Simulation summary

Co3NiSi8 (I4/mmm), +2.25% biaxial strain in the (001) plane, other dimensions held by PBEsol => average nearest-neighbour interatomic distance 2.339 Å, minimum first-shell distance around Co 2.336 Å, longest Co–neighbour distance in the first coordination sphere 2.339 Å